Calculated properties

| crystal | system | theory | remark | result |
|---|---|---|---|---|
| amorphous In-Ga-O with In:Ga = 3:1 | O atom (bonded to 4 In; 2.66 Å from the defect) at an O vacancy holding one H (charge +1; as H on metal; the missing O was bonded to 4 In; nearest metals In at 1.9 Å, In at 2.3 Å, In at 2.6 Å, In at 2.8 Å and In at 3.3 Å) | HSE06 on r²SCAN geometries | such values missed their lab check; a learned potential made the glass; the sign means little, as η is near 1 | ¹⁷O C_Q -1.06 MHz |
| TiSi2O6 glass | one triplet O2 molecule, at one cell's bottleneck, in a ring of 3 Ti, 4 Si and 7 O atoms, centred 2.33 Å from the nearest atom of the undisturbed glass, closest contact O to O 2.46 Å, at the transition state | r²SCAN+rVV10 | a learned potential made the glass; the search can miss sites where the gas takes an electron or reacts | ω_harm of the guest (highest mode, fixed host) 1610 cm⁻¹; 2nd highest guest harmonic frequency in the frozen-host approximation 290 cm⁻¹; guest harm. vib. freq. (3rd highest, glass fixed) 230 cm⁻¹; 4th highest harmonic eigenfrequency of the guest with the glass immobilised 210 cm⁻¹; 5th highest harmonic eigenfrequency of the guest with the glass immobilised 160 cm⁻¹ |
| ruthenium at the coincidence-lattice interface of molybdenum (110) with the nitrogen-terminated (0001) face of WC-type TaN | substituting for Mo 3.1 Å from the interface plane, one solute atom per 1.05 nm², matched at 15:14 surface cells, rotated by 0.4°, TaN strained by 1.4% and -0.7% | DFT-r2SCAN | not checked against measurements; an idealized interface, with no sites tried inside the TaN | dopant or impurity segregation energy, bulk Mo substitutional site as zero (negative if trapped) -0.48 eV |
| Ar at the Σ5 (210)[001] symmetric tilt grain boundary in bcc Mo | one solute atom per 0.89 nm² | DFT-r2SCAN | only its sign was checked against measurements | effect of solute on work of separation, per solute atom, Rice-Wang (positive = cohesion-enhancing, negative = embrittling), without solute rearrangement to other surface sites -6.41 eV; ΔW_sep (solute at its as-cleaved surface site) -1.16 J/m² |
| (101) face of α-cristobalite SiO2 carrying 4.9 NH2 per nm² | etch step (*O)2SiF2 + HF(g) + NH3(g) → (*O)SiF3 + *OH + NH3(g) (HF breaking the Si-O back bond, with NH3 as the proton's relay; once the site has reacted with 1 HF), 1.63 nm² cell | HSE06-D3(BJ)//r²SCAN+rVV10 | r2SCAN+rVV10 missed its lab check on barriers; the products lie above the transition state; the saddle covers only part of the step; the surface is metastable, as it has a lower form | activation energy from the adsorbed state 0.49 eV; energy of the transition state with respect to the infinitely separated reactants -0.70 eV |
| clean β-Ga2O3(010) | ordered monolayer of the carboxylic acid C9H18O2 (R-COOH → RCOO* + H*, R = octyl, H* on a surface anion), 1.46 molecules per nm², 1 per cell | r²SCAN+rVV10 on rev-vdW-DF2 geometries | not checked against measurements; the uncoated surface has a lower, rebuilt form | SAM formation energy per molecule vs the unfunctionalized surface and gas-phase precursor (negative if exothermic) -4.27 eV |
| the reaction Ir(EtCp)(cod)* → Ir(cyclo[C(CHCH3)CHCHCHCH])(cod)* + H* on Ir(211) precovered with 7.7 O per nm² | 1.82 nm² cell, cod: 1,5-cyclooctadiene | harmonic transition-state theory on RPBE//rev-vdW-DF2 | may be too fast, as any rise to the separated fragments isn't counted | log10 of the forward rate constant in s⁻¹ at 200 °C 0.5; log10 of the forward rate constant in s⁻¹ at 300 °C 2.7; log10 of the forward rate constant in s⁻¹ at 400 °C 4.2 |
| amorphous In-Zn-O with In:Zn = 1:5 | mean spectrum of 8 random O atoms, defect-free, quenched sample 5, 1 eV broadening, energy scale calibrated to ZnO's measured peak | r²SCAN with half a core hole | not checked against measurements; a learned potential made the glass | O K-edge XANES peak cross-section (only peak) 1.10 Mb |
| Zn/Si co-substituted wurtzite GaN with cation-site fractions of 8.33% Zn and 8.33% Si | (0001) film at +2% biaxial strain, one quasi-random Ga40Zn4Si4N48 cell, lowest unconstrained path found for polarization reversal in 48 formula units | HSE06 on r²SCAN+rVV10 geometries | - | computed band gap Eg (at the transition state) 2.7 eV |
| fourth transition state in the aqueous cleavage of the Ge-Ge bond of Ge(OH)-Ge at a corner of a ten-atom cage cut from germanium and capped with H, as on a (111) face (a cluster model of germanium) by water | 3 further explicit waters, in pure water, associative path; at this point: H transfer | B3LYP-D4/C-PCM | - | interatomic distance r(Ge-Ge) for the bond to the departing group 4.053 Å; modulus of the imaginary frequency ωi 971 cm⁻¹ |
| Si(110), with one H on each top Si atom | ordered monolayer of the alkene C20H40 (Si-H* + R-CH=CH2 → Si-CH2CH2R*, R = octadecyl), 4.79 molecules per nm², 2 per cell | r²SCAN+rVV10 on rev-vdW-DF2 geometries | not checked against measurements | SAM formation energy per molecule vs the unfunctionalized surface and gas-phase precursor (negative if exothermic) -2.91 eV |
| aqueous hydrolysis of the silicon model compound SiH(SiH3)2-SiH3 at the Si-Si bond | no further explicit waters, etchant at 1 mol/L, direct path with no adduct | PBE0-D3(BJ)/SMD//B3LYP-D4 | this method missed its lab check | Gibbs free energy barrier at 25 °C (largest rise from the reactants or any preceding minimum) 180.5 kJ/mol; common logarithm of the transition-state theory (TST) rate per bond per second in pure water at 25 °C -18.8 |
| gaseous AlCl2(dmp) | name: dichloro(3-dimethylaminopropyl)aluminium | CCSD(T)//ωB97X-D3(BJ) | not checked against measurements | IP_vert 9.57 eV; adiabatic ionization potential 8.42 eV |
| SiH4 adsorbed on Si-terminated PtSi(011) (axes b < a < c) precovered with 6.3 Cl per nm² | 1.58 nm² cell | rev-vdW-DF2 | - | q_Bader(ads) 0.00 e; change in work function due to adsorption 0.01 eV; highest harmonic vibrational frequency of the adsorbate 2179 cm⁻¹ |
| amorphous In-Ga-Zn oxide (In:Ga:Zn = 1:4:1) | O atom (bonded to 1 In, 1 Ga and 1 Zn; to 2 In and 1 Ga without the defect; 3.62 Å from the defect) at interstitial H (charge -1; as a hydroxyl; nearest metals Ga at 2.4 Å, Ga at 2.5 Å, Ga at 2.6 Å, Ga at 3.0 Å and In at 3.1 Å) | DFT-r2SCAN | such values missed their lab check; a learned potential made the glass; metals trap two of the electrons, and in HSE06 such forms are almost never as stable as charge +1 | ¹⁷O C_Q 4.94 MHz; electric-field-gradient (EFG) asymmetry η 0.15 |
| transition state 3 in the aqueous-phase Ge–O scission of the GeO2 model cluster Ge(OH)3-OGe(OH)3 by HF | 1 further explicit water, etchant at 1 mol/L, associative path; at this point: 2 H transfers | ωB97M-V/SMD//B3LYP-D4 | - | Wiberg bond index (WBI) for the Ge-O bond to the departing group 0.56; IAO partial charge of the central Ge 1.78 e; leaving O atom charge (IAO) -0.95 e |